Calculated properties

| Crystal | Symmetry | Theory | Result |
|---|---|---|---|
| Sc5Si3 | No. 193 | phonons alone in r2SCAN, at 300 K | electronic mean free path ℓ at T = 300 K from r²SCAN, with any spin–orbit coupling correction included 3.6 nm; phonon contribution to the electrical resistivity at 300 K at the r2SCAN level, with any spin-orbit coupling (SOC) correction included 95.01 uOhm cm |
| PbCd3Ca4 | No. 139 | r2SCAN | intermediate-to-maximum principal plasma frequency ratio 0.82; total solar absorptance of a smooth, flat surface 34 %; luminous transmittance in daylight (10 nm film) 38 %; plasmonic FOM (−Re ε/Im ε) at 800 nm 0.93; reflectance at 800 nm 71 %; absolute reflectance anisotropy between polarizations at 800 nm 13 points |